At the r2SCAN-L level, Ga7As4Sb3 [Cm] shows a calculated gap between filled and empty levels of 0.122 eV.

According to PBEsol, C substituting for O (next to 2 V) in HfV2O7 [Pa-3] (1 in 28) (remark: doubtful: two programs disagree under PBEsol) has a largest spin moment on one atom of 0.884 μB.

At the r²SCAN level, In-site Zn (next to 2 As and 2 P) in tetragonal In<sub>3</sub>Ga<sub>2</sub>P<sub>4</sub>As [I-4m2] (1 in 9) shows a substitution energy of 0.6 eV.

At the r2SCAN50 level, Tl-site Si (6-fold site) in rhombohedral NaAgTl<sub>2</sub>F<sub>6</sub> [R3] (1 in 6) shows a calculated gap between filled and empty levels of 3.805 eV, a net spin moment of the cell of 1 μB and a largest spin moment on one atom of 0.509 μB.

At the r²SCAN level, a (001) thin film of ErTiGe (about 8 Å thick, with Y for the outermost Er) shows a density of states within about 0.2 eV of the Fermi level of 0.650 states/eV per atom.

At the PBEsol level, InAlBP3 [Imm2] shows a lowest optical phonon at the zone centre (negative if imaginary) of 77.56 cm⁻¹.

According to HISS, La6AlTe2 [P-62m] has a calculated band gap of 0.0 eV.

According to PBEsol, a (101)-oriented surface of tetragonal ScHf<sub>4</sub>Rh<sub>5</sub> [P4/mmm] (12.6 Å film) has a calculated band gap of 0.0 eV.

At the r²SCAN level, Ni4InSn6 [I-42m] shows a formation energy of 0.0 eV per atom.

According to r²SCAN, the (001) surface of MgSc6Ir5 [Immm] (6.9 Å film) has a density of states within about 0.2 eV of the Fermi level of 0.761 states/eV per atom.

According to HSEsol, a (11-20)-oriented surface of hexagonal Ru<sub>2</sub>Co [P-6m2] (4.0 Å film) has a magnetic moment of 1.2 μB per atom.

At the r²SCAN level, Ti7MoC4 [R3m] shows a density of states within about 0.4 eV of the Fermi level of 0.617 states/eV per atom.

At the r²SCAN level, monoclinic Hf<sub>3</sub>Sn<sub>5</sub>B<sub>4</sub>N<sub>4</sub> [Cm] (remark: doubtful: it includes the strain energy of another functional's geometry) shows a formation energy of -0.2 eV per atom.

According to PBEsol, the (10-10) surface of Sr6RhSb2 [P-62m] (22.5 Å film) has a work function of 2.5 eV.

At the r2SCAN+rVV10 level, a (001)-oriented surface of orthorhombic MgRh<sub>2</sub>Si [Cmcm] (17.5 Å film) shows a work function of 4.0 eV.

According to PBEsol, the (100) surface of La2Pd2In [P4/mbm] (7.8 Å film) (remark: doubtful) has a density of states within about 0.2 eV of the Fermi level of 0.725 states/eV per atom.

According to PBEsol, the (0001) surface of NpCl3 [P63/m] (10.5 Å film) has an ionization energy of 4.3 eV.

At the r²SCAN level, a (11-20)-oriented surface of hexagonal Ti<sub>4</sub>InBiN<sub>2</sub> [P-6m2] (8.0 Å film) shows a work function of 3.7 eV.

According to HSE06, O-site Al (site 3 of 9) in triclinic Ba<sub>2</sub>Ru<sub>7</sub>O<sub>18</sub> [P-1] (1 in 18) (remark: doubtful: it includes the strain energy of another functional's geometry) has a substitution energy of -1.6 eV.

According to PBEsol, orthorhombic ZrIr<sub>2</sub>Si [Cmcm] (remark: without LO-TO splitting) has a highest zone-center phonon of 409 cm⁻¹.

According to r²SCAN, a (100)-oriented surface of tetragonal TaMnPt<sub>2</sub> [I4/mmm] (5.8 Å film) has a density of states within about 0.2 eV of the Fermi level of 0.690 states/eV per atom, a spin polarisation near the Fermi level of 1.32 % and a largest spin moment on one atom of 4.232 μB.

According to PBEsol, Si-site Cr in SrSi2-type barium disilicide (1 in 16) (remark: doubtful) has a net spin moment of the cell of 4 μB.

According to LDA, a (311)-oriented surface of Ir (iridium) (10.4 Å film) (remark: doubtful: it includes the strain energy of another functional's geometry) has a surface energy of 3.5 J/m².

According to r²SCAN, a (110)-oriented surface of orthorhombic MgPdAu<sub>6</sub> [Fmmm] (11.7 Å film) has a density of states within about 0.2 eV of the Fermi level of 0.325 states/eV per atom.